Calculated properties

ordered In₀.₇₅Ga₀.₂₅Te₀.₂₅Se₀.₂₅S₀.₅ (space group Pm) by EV93 -> ε_∞ (isotropic average) 9.464, direction-averaged n(0) 3.076
vacancy-ordered double perovskite Cs₂TiBr₆ by LDA -> ε_∞ (isotropic average) 3.979, direction-averaged n(0) 1.995, signed birefringence (n_ε − n_ω) 0.000
K₂AuBi (space group Cmcm) by r2SCAN -> ε_∞ (isotropic average) 7.954, direction-averaged n(0) 2.820
Sr5SSe4 (space group I4/mmm) by r²SCAN+D4 -> ε_∞ (isotropic average) 4.606, direction-averaged n(0) 2.146, signed birefringence (n_ε − n_ω) -0.001
SrPb4Se2S3 (space group Immm) by r2SCAN -> ε_∞ (isotropic average) 11.30, direction-averaged n(0) 3.362
CaIn2S4 (space group Fd-3m) by PBEsol -> ε_∞ (isotropic average) 6.111, direction-averaged n(0) 2.472, signed birefringence (n_ε − n_ω) 0.000
SrMg₂H₆ (space group P3̄1m) by r2SCAN -> ε_∞ (isotropic average) 3.337, direction-averaged n(0) 1.827, signed birefringence (n_ε − n_ω) -0.038
alpha-B (space group R3̄m) by LDA -> ε_∞ (isotropic average) 9.230, direction-averaged n(0) 3.038, signed birefringence (n_ε − n_ω) -0.415; vs experiment: B (beta-rhombohedral, R-3m): electronic permittivity 8.4 (polycrystal, short-wavelength side of the 21 um absorption band); B (β-rhombohedral, R-3m): refractive index 3.3 (at 500 nm)
Cs4KCuO2Te (space group P4/mmm), on the lattice of Cs4KCuO2Se by PBEsol (remark: doubtful) -> ε_∞ (isotropic average) 3.867, direction-averaged n(0) 1.966
Al3BP3As (space group Pmm2) by r²SCAN+D3(BJ)-ATM (remark: doubtful) -> ε_∞ (isotropic average) 8.527, direction-averaged n(0) 2.920
K5AgO2Te (space group P4/mmm) by PBEsol -> ε_∞ (isotropic average) 3.438, direction-averaged n(0) 1.854
Ag₂LiRhH₆ (space group Fm3̄m) by PBEsol -> ε_∞ (isotropic average) 7.470, direction-averaged n(0) 2.733, signed birefringence (n_ε − n_ω) 0.000
NaAuPbTe₂ (space group P2/c) by r2SCAN -> ε_∞ (isotropic average) 9.552, direction-averaged n(0) 3.091
Na₂ZrSe₃ (space group C2/m) by PBEsol -> ε_∞ (isotropic average) 7.729, direction-averaged n(0) 2.780
CsRbCdSnCl₆ (space group R3) by AM05 -> ε_∞ (isotropic average) 3.827, direction-averaged n(0) 1.956
ordered Au₃Ta₀.₅Nb₀.₅S₄ (space group P4̄m2) by r²SCAN+D3(BJ) (remark: doubtful) -> ε_∞ (isotropic average) 6.866, direction-averaged n(0) 2.620
HfSn₅Se₁₂ (space group C2) by PBEsol (remark: doubtful) -> ε_∞ (isotropic average) 7.317, direction-averaged n(0) 2.705
ordered AlP₀.₆Sb₀.₄ (space group I4̄m2) by PBEsol (remark: doubtful) -> ε_∞ (isotropic average) 10.18, direction-averaged n(0) 3.190
Mg₂ZnC₃N₆ (space group C2/m) by r2SCAN -> ε_∞ (isotropic average) 3.601, direction-averaged n(0) 1.898
ordered Na₂AgBr₂.₅Cl₀.₅ (space group Cmmm) by PBEsol -> ε_∞ (isotropic average) 3.802, direction-averaged n(0) 1.950
KNbO₃ (space group Amm2), (001) in-plane biaxial strain of -1.2% by LDA -> ε_∞ (isotropic average) 5.348, direction-averaged n(0) 2.313; vs experiment: unstrained KNbO3 (Amm2): electronic permittivity 4.5 (single crystal, at 1060 nm, square of refractive index at 1.06 um), refractive index 2.33 (at 633 nm)
ordered LiInSe₀.₅S₁.₅ (space group C2) by PBEsol -> ε_∞ (isotropic average) 5.383, direction-averaged n(0) 2.320
ScGe2SbSe5 (space group Cm) by PBEsol (remark: doubtful) -> ε_∞ (isotropic average) 27.20, direction-averaged n(0) 5.215
LaYO₂H₂ (space group P4̄m2), periodic 1/1 multilayer by PBEsol -> ε_∞ (isotropic average) 5.006, direction-averaged n(0) 2.237, signed birefringence (n_ε − n_ω) 0.000
SiO₂ (space group I4̄2d) by r²SCAN+D3(BJ) -> ε_∞ (isotropic average) 2.183, direction-averaged n(0) 1.478, signed birefringence (n_ε − n_ω) 0.005; vs experiment: SiO2 (quartz, P3121): refractive index 1.54 (natural), size of the birefringence 0.00911 (single crystal, at 589 nm); SiO2 (α-quartz, P3121): electronic permittivity 2.4
ordered Cd₀.₂₅Zn₀.₇₅S₀.₇₅Se₀.₂₅ (space group P3m1) by HLE16 -> ε_∞ (isotropic average) 4.550, direction-averaged n(0) 2.133
ordered Rb₀.₅K₀.₅ZnP (space group P3̄m1) by PBEsol (remark: doubtful) -> ε_∞ (isotropic average) 8.040, direction-averaged n(0) 2.836
Ti₂Pt₂TlSb (space group I4̄2d) by PBEsol (remark: doubtful) -> ε_∞ (isotropic average) 22.12, mean phonon thermal conductivity κ_ph at a temperature of 300 K 8.625 W m-1 K-1, 300 K lattice thermal conductivity (LTC) transverse to the c axis 8.678 W m-1 K-1, c-axis lattice thermal conductivity at 300 K 8.518 W m-1 K-1, isotopically pure lattice thermal conductivity κ_pure at 300 K, averaged over x, y and z 8.706 W m-1 K-1, direction-averaged n(0) 4.703
Pb3S2Br2 (space group C2/m) by PBEsol (remark: doubtful) -> ε_∞ (isotropic average) 7.905, direction-averaged n(0) 2.812
Ag3VS2Se2 (space group Cmm2) by PBEsol (remark: doubtful) -> ε_∞ (isotropic average) 6.704, direction-averaged n(0) 2.589
CsSrH2F (space group P4/mmm), +3% biaxial strain in the (001) plane by PBEsol -> ε_∞ (isotropic average) 2.972, direction-averaged n(0) 1.724, signed birefringence (n_ε − n_ω) -0.026
wolframite-type ScTaO₄ (space group P2/c), [010] axis strained uniaxially by -1% by AK13 -> ε_∞ (isotropic average) 4.641, direction-averaged n(0) 2.154